| compound | system | theory | remark | annealed-surface reaction energy, separated reactants to adsorbed products [eV] |
|---|---|---|---|---|
| a-HfO$_{2}$ slab with 6.7 surface OH per nm² | reaction MoOCl4 → MoOCl3* + Cl*, 1.19 nm² cell | optB88-vdW//r²SCAN+rVV10 | not checked against measurements; one patch of a glass that a learned potential made; other bonds change too | -2.17 |